amorphous In-Zn-O with In:Zn = 1:3, Zn atom (bonded to 4 O; 3.83 Å from the defect) at an O vacancy (charge +2; the missing O was bonded to 2 In and 2 Zn; nearest metals In at 2.4 Å, In at 2.5 Å, Zn at 2.5 Å, Zn at 2.9 Å and Zn at 2.9 Å) by LAK on r²SCAN geometries (remark: such values missed their lab check; a learned potential made the glass) → QCC C_Q for Zn-67 19.0 MHz
amorphous In-Zn oxide (In:Zn = 1:5), Zn atom (bonded to 4 O at 1.91 to 2.05 Å), defect-free, quenched sample 5 by r²SCAN (remark: such values missed their lab check; a learned potential made the glass) → QCC C_Q for Zn-67 28.4 MHz, electric field gradient asymmetry parameter 0.67
amorphous Ga-Zn-O with Ga:Zn = 1:2, Zn atom (bonded to 4 O; 3.87 Å from the defect) at an O vacancy (charge +2; the missing O was bonded to 1 Ga and 3 Zn; nearest metals Zn at 2.1 Å, Zn at 2.3 Å, Zn at 2.5 Å, Ga at 3.1 Å and Zn at 3.3 Å) by HSE06 on r²SCAN geometries (remark: such values missed their lab check; a learned potential made the glass; includes a lasting rearrangement of the glass) → QCC C_Q for Zn-67 23.8 MHz
amorphous Ga-Zn-O with Ga:Zn = 1:5, Zn atom (bonded to 4 O; 3.98 Å from the defect) at an O vacancy (charge 0; the missing O was bonded to 4 Zn; nearest metals Zn at 1.3 Å, Zn at 1.7 Å, Zn at 1.8 Å, Zn at 2.9 Å and Zn at 3.5 Å) by LAK on r²SCAN geometries (remark: such values missed their lab check; a learned potential made the glass) → QCC C_Q for Zn-67 31.5 MHz